Simulation summary

Calculations on the reaction Mo(CO)6 → Mo(CO)5* + CO at a full inhibitor layer of butylphosphonic acid (bound by BuPO3H2 + OH* → PC4H10O3* + H2O; 5.4 per nm²), less one molecule per cell, on amorphous Al2O3 surface with an OH density of 7.2 nm⁻² (1.11 nm² surface unit cell, gas-phase pressure of 10 Pa) with transition-state theory on ωB97M-V//r2SCAN+rVV10 (remark: not checked against measurements; from a constrained structure, not a true saddle; one patch of a glass that a learned potential made; the reference layer relaxed to a lower form; the slab has a lower form; with estimated vibrations) yield a log10 of the rate constant of the reaction from the adsorbed state in s⁻¹ (250 °C) of -35.6.
Calculations on the vacancy-carbon pair (Vac_O–C_O) in β-Ga2O3 (charge +1, spin 1/2, on the O site with 3 Ga at a mean 1.91 Å and the O site with 4 Ga at a mean 2.01 Å, about Cs symmetry, nucleus: O with 4 Ga at 1.87 to 2.18 Å, 2.83 Å from the atom with the most spin, mean of 2 alike) with DD-PBE0 on HSE06 geometries (remark: this charge is never the stable one) yield an isotropic ¹⁷O hyperfine coupling a of -8.13 MHz, an axial ¹⁷O hyperfine coupling b (A∥ = a + 2b) of -2.85 MHz and a net spin on the atom (in its Voronoi cell) of 0.017 electrons.
With HSE, we obtain for a Ge dangling bond (backed by three Ge) near the interface of Al2O3 on Ge(001) (0.6 Å into the Ge from interface 2, the lower (001) face of Ge against Al2O3, total charge 0, reaction: Ge• + H2O → Ge-OH + H) (remark: one path at one site in one model; the bonds that change differ from those named; the released atom ends up bonded, not free; not checked against measurements) a forward barrier of 0.03 eV.
Calculations on the gas-phase reaction PH2Cl → PH2 + Cl with PBE0-D3(BJ) yield a P-Cl distance to the leaving ligand in the reactant of 2.064 Å, a total Wiberg-Mayer bond order to the leaving ligand of 0.93, a relaxed force constant of the bond that breaks of 263 N/m, a Bader charge on the leaving ligand in the reactant of -0.59 e and an electronic dissociation energy to unrelaxed fragments of 337 kJ/mol.
Calculations on the Rh vacancy on Rh-terminated Pnma Rh2Si(100) (ideal cut, lowest-energy termination) with RPBE (remark: the same calculation in r2SCAN missed its lab check on pure metals' adatoms; a lower form of the defect may exist) yield a migration barrier (along [010]) of 0.49 eV and an activation energy of diffusion, formation plus migration (along [010], stoichiometric crystal at 300 °C) of 0.79 eV.
With r²SCAN, we obtain for S substituting for Co at the coincidence interface of Si-terminated CoSi2(111) with N-terminated wurtzite AlN(000-1) (one solute atom per 1.10 nm², matched at 9:13 surface cells, rotated by 13.9°, AlN strained by 0.7% and 0.7%) (remark: not checked against measurements; an idealized interface, with no sites tried inside the AlN; the conductor would break within itself first) a free-surface segregation energy from a substitutional site in bulk CoSi2 (negative if bound) (solute on the CoSi2 fracture surface) of -2.36 eV.
With binary-encounter-Bethe (BEB) theory on Hartree-Fock orbitals with an ωB97M-V threshold, we obtain for gaseous ZnEt(NEtMe) (name: ethyl(ethylmethylamido)zinc) (remark: not checked against measurements) a total electron-impact ionization cross section at 8 eV of 0.126 Å², a total electron-impact ionization cross section at 10 eV of 0.574 Å², a total electron-impact ionization cross section at 12 eV of 1.23 Å², a total electron-impact ionization cross section at 15 eV of 2.83 Å², a total electron-impact ionization cross section at 20 eV of 6.78 Å² and a total electron-impact ionization cross section at 30 eV of 12.7 Å².
Calculations on the Kr–Tc pair (neutral atoms, isolated) (energy: CM frame, scattering: classical, potential: repulsive part, state: lowest found) with scalar-relativistic PBE0 (remark: not checked against measurements) yield a momentum-transfer cross section (at 100 eV) of 4.78 Å², a momentum-transfer cross section (at 300 eV) of 3.02 Å², a momentum-transfer cross section (at 1000 eV) of 1.63 Å² and a momentum-transfer cross section (at 3000 eV) of 0.849 Å².
Calculations on one Kr atom in SiO2 glass (single-cell bottleneck in a ring containing 7 silicon and 7 oxygen atoms, center-to-nearest-atom distance 2.19 Å in the pristine glass, closest approach 2.63 Å between Kr and O) with rev-vdW-DF2 on r2SCAN+rVV10 geometries (remark: not checked against measurements; a learned potential made the glass) yield a barrier to permeation (highest point of the easiest path through the glass, relative to the free gas) of 1.76 eV and a barrier to diffusion (highest point of the easiest path through the glass, relative to the lowest site) of 1.87 eV.
Calculations on SiF4 precursor or reactant on an unpassivated monoclinic HfO2(-111) surface (intact molecule, surface coverage 0.76 nm^-2) with HSE06-D3//r2SCAN+rVV10 (remark: not checked against measurements; at best metastable, as a reacted form is lower in r2SCAN+rVV10) yield an adsorption energy (negative if bound) of -2.00 eV.
Calculations on a vacancy of Pd in free-standing monolayer PdS2 (pentagonal) with rev-vdW-DF2 (remark: not checked against measurements) yield a formation energy when neutral (from fcc Pd) of 2.37 eV, a formation energy when neutral (S-rich) of 1.79 eV and a formation energy when neutral (Pd-rich) of 2.37 eV.
Calculations on V_O defect in amorphous Ga-Zn oxide, Ga/Zn = 2/1 (Δμ = 0 relative to ½O2, E_F = CBM, sample 3 with 168 atoms) with DD-PBE0 (remark: a learned potential made the glass; not checked against measurements) yield a lowest formation energy plus long-range migration barrier (charge +2) of 6.15 eV.
With r2SCAN+rVV10, we obtain for tetragonal (P42/nmc) ZrO2 with Gd on 12.5% of the cation sites and compensating vacancies on 3.12% of the O sites (clamped to the polar phase's (111) plane at -2% biaxial strain, in its own lowest orientation, one quasi-random Zr28Gd4O62 cell) (remark: the tetragonal cell is distorted, and is tetragonal only on average) a density of 6.399 g/cm³ and an effective polar phonon frequency of 243 cm-1.
Calculations on the formation of SiHCl2SiHCl2 from SiH2Cl2 and SiCl2 via gas-phase insertion with PW6B95-D3(BJ)//ωB97X-D3(BJ) yield a reaction enthalpy at 298 K of -131.0 kJ/mol.
Calculations on a Zn atom (neighbours O at 1.92, 1.97, 2.10 and 2.35 Å; H at 1.64 Å; nearest metal Zn at 2.78 Å; 1.64 Å from the defect) at an O vacancy holding two H (charge 0; as two H on metals; the missing O was bonded to 1 In and 3 Zn; nearest metals Zn at 1.9 Å, Zn at 1.9 Å, In at 2.1 Å, Zn at 2.2 Å and In at 3.6 Å) in amorphous multicomponent oxide with In, Ga and Zn cations in a mole ratio of 5:1:6 with LAK on r2SCAN geometries (remark: such values missed their lab check; a learned potential made the glass) yield a quadrupole coupling C_Q of ⁶⁷Zn of -19.2 MHz and a field-gradient asymmetry η of 0.65.
Calculations on the gas-phase TiBr4 + CH3 abstraction product complex before separation into TiBr3 and CH3Br (spin multiplicity 2) with PBE0-D3(BJ)//ωB97X-D3(BJ) (remark: not checked against measurements) yield an enthalpy at 298 K relative to the separated reactants of -52.0 kJ/mol.